Calculated properties

- the reactant complex of the gas-phase protolysis GaF3 + H2O2 → Ga(OOH)F2 + HF, singlet: ωB97X-D3(BJ) H-F distance (bond that the reaction forms) 1.81 Å, H-F Mayer bond order (bond that the reaction forms) 0.07
- BN in F-43m, N on B's site, charge +1, C3v symmetry: HSE06 at r2SCAN's lattice mean distance from N to 3 N neighbours (for the defect's N) 1.459 Å
- Si(001)/SiO2/Hf0.5Zr0.5O2 stack, O atom (bonded to 1 H at 0.98 Å, 1 Zr at 2.25 Å and 2 Hf at 2.27 Å; bonded to the added H; 4.4 Å into the amorphous Hf0.5Zr0.5O2 from the SiO2/Hf0.5Zr0.5O2 interface nearest the channel's upper face) at interstitial H (charge +1; 4.9 Å into the amorphous Hf0.5Zr0.5O2 from the SiO2/Hf0.5Zr0.5O2 interface nearest the channel's upper face) in a stack: PBEsol ΔSCF on HSE06 geometries (remark: atoms' shifts narrowly missed their lab check; one small model of the interface; a final state kept from drawing electrons into an empty level; without the defect, a final state kept from drawing electrons into an empty level) core-level O 1s binding-energy shift (relative to the same atom without the defect) 1.99 eV, initial-state part of the O 1s shift (relative to the same atom without the defect) 1.26 eV, final-state (screening) part of the O 1s shift (relative to the same atom without the defect) 0.73 eV
- MgF2(110), ligand transfer F* + SnCl4 → Cl* + SnFCl3, which hands Cl to a top Mg atom (originally bonded to 5 F), 1.58 nm² supercell: ωB97M-V//r2SCAN+rVV10 (remark: not checked against measurements) adsorption energy before reaction (negative if bound) -1.29 eV, reaction energy (from the separated reactants to the adsorbed products, before desorption) -0.92 eV, reaction energy (from the separated reactants to the separated products, in the surface's lowest form found) 1.17 eV
- reactant complex of the gas-phase ligand exchange Hf(N(CH3)2)3Cp + SiH2Cl2 → Hf(N(CH3)2)2CpCl + SiH2ClN(CH3)2, singlet state: ωB97X-D3(BJ) Si-N distance (bond that the reaction forms) 1.82 Å, Si-N Mayer bond order (bond that the reaction forms) 0.83
- reaction Ti(CH3CH(CH3)O)2* → Ti(CH3CH(CH3)O)* + CH3CH(CH3)O* on Si/Ti-terminated Ti5Si3(0001): r2SCAN+rVV10//rev-vdW-DF2 (remark: this method puts whole depositions too far uphill; run without spin, with rev-vdW-DF2's change with spin added; the program warned about an electronic state) reaction energy (each species adsorbed separately) -0.55 eV
- amorphous In-Zn mixed oxide with a molar In-to-Zn ratio of 1:1, O atom (of a hydroxyl; neighbours In at 2.13 Å (which has 6 O), In at 2.24 Å (6 O); H at 0.975 Å; 0.98 Å from the defect) at interstitial H (charge +1; as a hydroxyl; nearest metals In at 2.6 Å, In at 2.6 Å, In at 2.8 Å, Zn at 2.9 Å and Zn at 3.1 Å), broadening = 1 eV, energy calibrated to expt. ZnO peak: r2SCAN with a full core hole (remark: not checked against measurements; a learned potential made the glass) peak cross-section of the O K-edge absorption (the only peak) 1.26 Mb
- vacuum-separated Hf0.5Zr0.5O2 (101) slab containing 6 cation planes and constructed from the non-centrosymmetric orthorhombic structure (space group Pca2_1), polar axis along c, alternating Hf and Zr planes, 3 H2O adsorbed on each surface and 1 H⁺ transferred from the positive to the negative surface per 37 Å² cell: PBEsol on r2SCAN+rVV10 geometries (remark: not checked against measurements; the bare film is only metastable) energy change from the bare film (per cell, taking up H2O, negative if favorable) -9.060 eV
- single interstitial Au atom in a-Si3N4, mean over the most stable site of each cell: r²SCAN (remark: not checked against measurements; a learned potential made the glass; charge or spin leaves the guest in some cells; the guest binds to a flaw of the glass in some cells; inside a band) transition level above valence band (+3/+2) -0.62 eV
- zinc blende AlN:P with P on 8.33% of anion sites, Al48P4N44 cell at its equilibrium lattice parameters: r²SCAN (remark: not checked against measurements) lattice constant a 4.456 Å
- HfO2/SiO2 on Si0.5Ge0.5(001) pseudomorphically strained to Si, mean line of the regular Hf atoms inside the amorphous HfO2 in a stack: PBEsol ΔSCF on HSE06 geometries (remark: one small model of the interface; the alloy is an ordered stand-in) difference of the Hf 4f binding energy from that of gaseous HfF4 (the solid's counted from the valence band maximum of Si0.5Ge0.5, and the gas's from the vacuum level) -7.47 eV
- the reaction Rh(cyclo[CH2CH2CHCHCH2CHCHCH])(Cp)* → Rh(Cp)* + cyclo[CH2CH2CHCHCH2CHCHCH]* on Rh(211): harmonic transition-state theory on RPBE//rev-vdW-DF2 (remark: an adsorbate's ring lies on the surface, and has nearly left its metal) log10 of the forward rate constant in s⁻¹ (200 °C) 11.8, log10 of the forward rate constant in s⁻¹ (300 °C) 12.1, log10 of the forward rate constant in s⁻¹ (400 °C) 12.3, log10 of the backward rate constant in s⁻¹ (300 °C, per site at unit coverages) 3.4
- amorphous In-Ga-Zn oxide (In:Ga:Zn = 10:1:1), O atom (bonded to 3 In and 1 Zn; 3.36 Å from the defect) at an O vacancy holding one H (charge +1; as H on metal; the missing O was bonded to 4 In; nearest metals In at 2.0 Å, In at 2.5 Å, In at 2.6 Å, In at 3.4 Å and In at 4.2 Å): r²SCAN (remark: not checked against measurements; a learned potential made the glass; without the cell's charged background, about 0.2 eV higher per unit of positive charge; with the core hole its sign may differ) initial-state O 1s binding-energy shift (relative to its element's mean in the defect-free film) -0.11 eV, initial-state O 1s binding-energy shift (relative to the same atom without the defect) -0.08 eV
- aqueous conversion of [Ag(C3H3O4)(H2O)3] (tetrahedral, singlet, ligand bound by 1 carboxyl O, protonated at carboxyl O) to [Ag(C3H3O4)(H2O)] (linear, singlet, ligand bound by 1 carboxyl O, protonated at carboxyl O), balanced by liquid water; ligand, in any protonation state: malonate: ωB97M-V/SMD//B3LYP-D4 with 12 explicit outer waters and a learned potential's vibrations (remark: not checked against measurements; unsure by about 10 kJ/mol) standard Gibbs energy change at 25 °C 23.0 kJ/mol
- amorphous Ga-Zn mixed oxide with a molar Ga-to-Zn ratio of 1:1, Ga atom (neighbours O at 1.86, 1.87, 1.88, 2.09 and 2.15 Å; nearest metal Zn at 2.90 Å; 2.61 Å from the defect) at interstitial H (charge +1; as a hydroxyl; nearest metals Ga at 2.4 Å, Zn at 2.6 Å, Zn at 2.6 Å, Ga at 2.6 Å and Zn at 2.7 Å): r²SCAN (remark: not checked against measurements; a learned potential made the glass; without the cell's charged background, about 0.2 eV higher per unit of positive charge; with the core hole its sign may differ) initial-state Ga 1s binding-energy shift (relative to its element's mean in the defect-free film) 0.62 eV, initial-state Ga 1s binding-energy shift (relative to the same atom without the defect) 0.62 eV
- Hf(NH2)I3* + H* → Hf(NH2)I2* + HI* step on the (100) surface of HfN with mixed Hf/N termination: r2SCAN+rVV10//rev-vdW-DF2 (remark: the same calculation in rev-vdW-DF2 missed its lab check; freeing the products takes more than this barrier; a reactant or product has no intact minimum) activation barrier from the separately adsorbed reactants 3.03 eV
- 2H-AlN, complex formed by a N vacancy and a Ca substitutional on Al, ground-state configuration in each charge state: HSE (remark: not checked against measurements) transition level above valence band (+1/0) 1.74 eV, pressure coefficient of the transition level's height above the valence band (+1/0) -16 meV/GPa, pressure coefficient of the transition level's depth below the conduction band (+1/0) 59 meV/GPa
- ferroelectric orthorhombic (Pca2_1) Hf0.5Zr0.5O2(111) sandwiched between short-circuited Rh(111) electrodes, 6 cation planes thick, ordered alloy, fcc Rh strained to fit the film, abrupt single-domain model, polarization counted from cubic fluorite, with 1/2 O removed for each outermost cation at its top interface, polarized toward the top interface, at the interface that the polarization points away from: r2SCAN+rVV10 (remark: not checked against measurements) areal density of contacts from the film's Hf to the electrode's Rh 15.5 per nm², shortest length of contacts from the film's Hf to the electrode's Rh 2.96 Å, mean length of contacts from the film's Hf to the electrode's Rh 3.39 Å
- zinc blende GaN co-doped with 16.7% Ca and 16.7% Sn on the cation sites, cell and ions relaxed to zero stress, single Ga32Ca8Sn8N48 SQS cell: HSE06 on r2SCAN+rVV10 geometries (remark: not checked against measurements) highest filled level relative to the wurtzite phase's (aligned at the anions) -0.16 eV, lowest empty level relative to the wurtzite phase's (aligned at the anions) -0.03 eV
- reaction Mo(C6H6)2* → Mo(cyclo[CCHCHCHCHCH])(C6H6)* + H* on Si-terminated Mo5Si3(110): RPBE//rev-vdW-DF2 activation barrier from the adsorbed reactant 1.42 eV, energy of the transition state relative to the gas-phase reactant 1.26 eV
- dissociation of Ni(CH3CH(CH3)NC(CH3)NC(CH3)CH3)* into Ni* and CH3CH(CH3)NC(CH3)NC(CH3)CH3* on Al-terminated NiAl(100): optB88-vdW//rev-vdW-DF2 (remark: the same calculation in rev-vdW-DF2 missed its lab check; an earlier saddle may be higher) activation barrier from the adsorbed reactant 0.98 eV
- non-crystalline GeSe2, one HCl molecule, at the migration bottleneck of one glass model, centred 1.99 Å from the nearest atom before gas insertion, tightest contact 2.02 Å from guest H to host Se: r2SCAN+rVV10 (remark: a learned potential made the glass; a lower path may be missing) length of the hop over the barrier 4.2 Å, largest net move of an atom of the glass in the hop over the barrier 1.0 Å, barrier of that single hop from its shallower side (at coarser settings) 0.11 eV, barrier of that single hop from its deeper side (at coarser settings) 0.41 eV
- zinc-blende CdTe, complex formed by a Cd vacancy and a Na substitutional on Cd, ground-state configuration in each charge state: HSE (remark: not checked against measurements) relaxation volume (charge -1, Fermi level at the valence band top) -15.6 Å³, relaxation volume (charge -1, Fermi level at the conduction band bottom) -29.4 Å³, slope of the formation energy with tensile biaxial strain in the (001) plane (charge -1, Fermi level at the valence band top, minimum over orientations) -6 meV/%, slope of the formation energy with tensile biaxial strain in the (001) plane (charge -1, Fermi level at the valence band top, maximum over orientations) 94 meV/%, slope of the formation energy with tensile strain under uniaxial stress along [110] (charge -1, Fermi level at the valence band top, minimum over orientations) -4 meV/%, slope of the formation energy with tensile strain under uniaxial stress along [110] (charge -1, Fermi level at the valence band top, maximum over orientations) 78 meV/%
- atomic N overlayer on the Sc-terminated (010) facet of ScSi, axes c < a < b, 5.2 N atoms/nm²: rev-vdW-DF2 (remark: this method missed its lab check on pure metals) mean adsorption energy per N atom (N taken from gaseous NH3 minus 3/2 H2, negative if exothermic) -0.17 eV
- a shorted capacitor of polar (Pca21) Hf0.5Zr0.5O2 (001) between W(110) electrodes, 8 cation planes thick, ordered alloy, bcc W strained to fit the film, abrupt single-domain model, polarization counted from cubic fluorite, with 1 O added for each outermost cation at its top interface: TASK on r2SCAN+rVV10 geometries (remark: not checked against measurements; such voltages were far off in lab checks, mostly with the wrong sign) built-in voltage (top electron barrier minus bottom, at zero displacement field) 0.01 V
- SnCu3 in #59, Strukturbericht D0_a, b < c < a setting, shearing along [100] on (010), other stresses held at zero: GGA-PBEsol true shear stress (at 1.4% shear strain) 0.87 GPa, true shear stress (at 3.5% shear strain) 2.08 GPa, true shear stress (at 7% shear strain) 3.74 GPa, true shear stress (at 10.5% shear strain) 5.05 GPa, true shear stress (at 14% shear strain) 5.57 GPa, true shear stress (at 17.5% shear strain) 5.74 GPa
- low-density a-InGaZnO4 model with ρ = 5.24 g·cm⁻³, H atom (neighbours Zn at 1.54 Å (which has 3 O); nearest O at 2.44 and 2.61 Å) at an O vacancy with one H 2.5 Å away (charge -1; as H on metal; the missing O was bonded to 2 In and 2 Zn; the metals nearest to the vacant site are In at 1.7 Å, Zn at 1.8 Å, In at 2.1 Å, Zn at 2.3 Å and Ga at 3.4 Å): HSE06 on r2SCAN geometries (remark: such values missed their lab check, which had only other elements; a learned potential made the glass; it may ionize in a larger cell; metals trap two of the electrons, and in HSE06 such forms are almost never as stable as charge +1) quadrupole coupling C_Q of ²H 0.073 MHz, field-gradient asymmetry η 0.04
- hydroxyl-covered monoclinic ZrO2(-111) with a bridging OH density of 4.5 × 10¹⁴ cm⁻², Cl atom (in Cl3Ti; bonded to Ti, and to Zr of the surface; Cl-Ti 2.36 Å, Cl-surface Zr 2.72 Å) of the adsorbed product of the step O-H* + TiCl4 → O-TiCl3* + HCl, 0.75 nm⁻² coverage: r2SCAN on r2SCAN+rVV10 geometries (remark: the product may have lower forms) Bader charge of Cl (ground state) -0.67 e, Bader charge of Cl (with the core hole, counting its charge) 0.02 e, adsorbate's gain of Bader electrons with the core hole (which overstates the charge transfer) 0.23
- single Br atom on free-standing single-layer 1H-MoS2 with a monovacancy in the upper S plane: rev-vdW-DF2 on r2SCAN+rVV10 geometries (remark: r2SCAN+rVV10 missed the one such barrier measured; bonds of the sheet break open; partly strain, at r2SCAN+rVV10's lattice constant) energy relative to the free atom (at the transition state for passing through) 5.10 eV, energy relative to ½ Br2 (at the transition state for passing through) 6.34 eV, energy relative to an adatom on the pristine sheet (at the transition state for passing through) 5.93 eV
- tetragonal TiSrO3 in #140, Mo substitutional on Ti, total magnetic moment 2 μB for q = 0 and 3 μB for q = -1: DD-r2SCAN (remark: depends on the cell's size; may include a distortion of the host itself) mass-weighted displacement ΔQ between the charge states (0/-1) 1.66 amu^½ Å, largest displacement of an atom between the charge states (0/-1) 0.09 Å
- aqueous cleavage of the Si-O bond of SiF-O at a corner of the prism Si6O9, on the edge between its two triangles, whose other corners bear H (a cluster model of SiO2) by HF with H3O⁺, 3 extra explicit H2O, [preassociated etchant] = 1 M, associative alternative to the lowest-energy path found: LC-ωPBE-D3(BJ)/SMD//B3LYP-D4 (remark: this method missed its lab check) Gibbs energy barrier at 25 °C (largest rise from the reactants or any minimum reached first) 67.4 kJ/mol
- clean monoclinic HfO2(-111) surface, one impact of a neutral 50 eV Kr atom, normal incidence, impact line 0.80 Å from an O atom 1.2 Å below the top and 1.59 Å from a Hf atom 1.2 Å below the top, slab at 0 K: RPBE on r2SCAN geometries (remark: not checked against measurements; one trajectory, not a mean) lasting energy change (of the relaxed slab and whatever left it, at rest, over the untouched slab and the free projectile) 5.48 eV